Formula & Space group & Theory & Frequency of the strongest IR mode [1/cm] & Band strength A of the most intense IR absorption [km/mol] & sum of IR intensities [km/mol] & Highest polar LO phonon frequency [1/cm] \\
\hline
kröhnkite-type Na2Mn(SO4)2·2H2O & - & r²SCAN+U and HSE06 & 3304 & 4327 & 15997 & 3403 \\
HfMgO6W & #102 & r²SCAN & 316 & 3052 & 12920 & 877 \\
ZnVO(PO4) & C2/c & r²SCAN+U and HSE06 & 596 & 1251 & 7003 & 1150 \\
Na3Ga(HPO4)(PO4)(OH) & C2/m & r²SCAN & 2950 & 3469 & 11848 & 3761 \\
Cu3Er2S5Tl & #63 & r²SCAN & 210 & 867 & 3535 & 351 \\
Ba3S7Zr2 & #139 & r²SCAN+rVV10 and r²SCAN & 351 & 4183 & 12293 & 433 \\
N2SeTe2Y4 & #12 & r²SCAN & 567 & 3231 & 8831 & 652 \\
CuLuO8W2 & #13 & r²SCAN & 752 & 2760 & 11248 & 884 \\
VSiF6 & R-3 & r²SCAN+U and HSE06 & 702 & 1402 & 2883 & 855 \\
Ruddlesden-Popper strontium orthotitanate & - & r²SCAN & 135 & 4272 & 9953 & 727 \\
K(NH3)2NH2 & C2221 & r²SCAN+rVV10 and r²SCAN & 3172 & 1229 & 4006 & 3475 \\
AgMg2O6W & #1 & r²SCAN and HSE06 & 454 & 1385 & 10805 & 818 \\